Simulation summary

gaseous PMe2(NEtMe), name: (ethylmethylamino)dimethylphosphine by ωB97M-V//ωB97X-D3(BJ) => change in the cation's energy on relaxing from the neutral's geometry -1.04 eV
gaseous Nb(CF3)Cl4, name: tetrachloro(trifluoromethyl)niobium by ωB97M-V//ωB97X-D3(BJ) => change in the cation's energy on relaxing from the neutral's geometry -1.83 eV, change in the anion's energy on relaxing from the neutral's geometry -0.54 eV
gaseous Co(CO)2(NO)(PH3), name: dicarbonyl(nitrosyl)(phosphine)cobalt by ωB97M-V//ωB97X-D3(BJ) (remark: spin-contaminated) => change in the cation's energy on relaxing from the neutral's geometry -0.61 eV
gaseous WCl5(NMe3), name: pentachloro(trimethylamine)tungsten by ωB97M-V//ωB97X-D3(BJ) => change in the cation's energy on relaxing from the neutral's geometry -0.20 eV, change in the anion's energy on relaxing from the neutral's geometry -0.32 eV
gaseous Zr(OMe)4(NCMe), name: (acetonitrile)tetramethoxozirconium by ωB97M-V//ωB97X-D3(BJ) => change in the cation's energy on relaxing from the neutral's geometry -1.05 eV
gaseous CrCp(NH2), name: amido(cyclopentadienyl)chromium by ωB97M-V//ωB97X-D3(BJ) => change in the cation's energy on relaxing from the neutral's geometry -0.41 eV
gaseous NbCl5(SMe2), name: pentachloro(dimethyl sulfide)niobium by ωB97M-V//ωB97X-D3(BJ) (remark: DFT may falsely share the charge between the ion's pieces) => change in the cation's energy on relaxing from the neutral's geometry (the cation is in loosely held pieces) -1.05 eV
gaseous Ti(OMe)4(SMe2), name: (dimethyl sulfide)tetramethoxotitanium by ωB97M-V//ωB97X-D3(BJ) => change in the cation's energy on relaxing from the neutral's geometry -1.06 eV